Formula; Space group; System; Functional; Remark; Result
wurtzite AlN; P63mc; Ge on Al's site next to a vacancy of N, charge -3, spin 1/2, about Cs symmetry, nucleus: Al with 4 N at 1.83 to 2.02 Å, 2.77 Å from the atom with the most spin; HSE06; the sign means little, as η is near 1; "²⁷Al quadrupolar coupling constant -8.91 MHz; asymmetry of the EFG tensor 0.92"
α-Al2O3; No. 167; calcium-on-aluminum substitution, charge +1, spin 1, about C1 symmetry, nucleus: Al with 6 O at 1.80 to 2.12 Å, 2.12 Å from the atom with the most spin; DD-PBE0 on HSE06 geometries; -; "²⁷Al quadrupolar coupling constant -6.69 MHz; spin-up minus spin-down electron count in the atom's Voronoi cell -0.008 electrons"